Computed values

ScInS3 (Cmc21) by r²SCAN+rVV10 and r²SCAN -> maximum thickness-shear electromechanical coupling coefficient k² 2.1 %, highest e31,f under substrate clamping 0.33 C m⁻², maximum energy harvesting figure of merit 0.8 GPa
LaFeIrO6 (lanthanum iron iridium oxide) (P312, no. 149) by r²SCAN+U and HSE06 -> maximum thickness-shear electromechanical coupling coefficient k² 0.7 %, highest e31,f under substrate clamping 0.62 C m⁻², maximum energy harvesting figure of merit 1.3 GPa
CrSnSbO6 (P4_2nm, no. 102) by r²SCAN+U and HSE06 -> maximum thickness-shear electromechanical coupling coefficient k² 0.0 %, highest e31,f under substrate clamping 0.06 C m⁻², maximum energy harvesting figure of merit 0.04 GPa
Mg2InSbN4 (Pmn21) by r²SCAN -> maximum thickness-shear electromechanical coupling coefficient k² 9.0 %, highest e31,f under substrate clamping 1.05 C m⁻², maximum energy harvesting figure of merit 11.1 GPa